formula & symmetry & system & theory & remark & result \\
\hline
Pt3Cu & Cmmm & - & r²SCAN & - & N(E) within ~0.4 eV of EF 0.889 states/eV per atom \\
Ge1 Hf2 Ni1 Si1 & C2/m, No. 12 & - & r2SCAN+rVV10 & - & N(E) within ~0.2 eV of EF 0.497 states/eV per atom \\
TiV5Sb2 & P-4m2 & neutral V vacancy (site 1 of 2), 32-atom cell & r²SCAN & - & average nearest-neighbor outward relaxation at the defect site 0.025 Å; largest displacement magnitude among host-lattice atoms 0.081 Å \\
Hf1 S2 Se2 Sn1 & P3m1, No. 156 & Ta_Sn defect (next to 6 Se), 1 in every 8 substituted & SOGGA11 & doubtful: the moment doesn't fit the electron count, so bands are partly filled on this k-mesh & total magnetic moment per cell 0.556 Bohr magnetons; largest local spin magnetic moment μ_spin 0.174 Bohr magnetons \\
Mo5 Ti1 V6 & Cmmm, No. 65 & (010) surface plane, film thickness 6.5 Å & r²SCAN & - & calculated band gap 0.00 eV \\
Pt2 Sc1 Y1 & P21/m, No. 11 & Ta_Y defect, 1 in every 8 substituted & r²SCAN & - & lattice parameter a 5.835 Å; lattice parameter b 4.573 Å; length of lattice vector c 6.246 Å; ⟨d⟩ from the doped site to its 14 NNs 3.037 Å; relative change in volume per atom -1.792 % \\
Al1 In1 P1 Sb1 & Cm, No. 8 & - & PBEsol & - & volume per atom 26.9 Å³ per atom \\
Au1 Cu1 O2 & P63/mmc, No. 194 & (10-10) surface plane, film thickness 10.3 Å & HISS & - & calculated band gap 0.00 eV \\
CeAgCd2 & Fm-3m & - & PBEsol & - & N(E) within ~0.2 eV of EF 2.271 states/eV per atom; average vF 1.145 10⁵ m/s; degree of spin polarisation around EF 76.84 %; largest local spin magnetic moment μ_spin 0.675 Bohr magnetons \\
alpha-Ta & - & - & HISS & - & N(E) within ~0.4 eV of EF 1.044 states/eV per atom \\
Ge1 La1 Ta1 & P4/nmm, No. 129 & - & MACE-MPA-0 (machine-learned potential) & - & bulk modulus 82 GPa \\
C4 Hf1 Nb1 V2 & R3m, No. 160 & - & PET-OMAD-S (machine-learned potential) & - & formation energy from the elements -0.62 eV/atom \\
O11 Sr1 Ta4 & P6322, No. 182 & - & r2SCAN+rVV10 & - & formation energy from the elements -3.26 eV/atom \\
Ag1 Au1 Hf2 Zr4 & P4/mmm, No. 123 & - & r²SCAN & - & volume per atom 21.3 Å³ per atom \\
Cr4 La1 Se8 & R-3m, No. 166 & - & LDA & - & N(E) within ~0.4 eV of EF 0.489 states/eV per atom; degree of spin polarisation around EF 77.74 %; largest local spin magnetic moment μ_spin 2.787 Bohr magnetons \\
N2 O1 Zr2 & C2/m, No. 12 & (010) surface plane, film thickness 8.5 Å & HSE12s & - & valence band maximum below the vacuum level 5.21 eV \\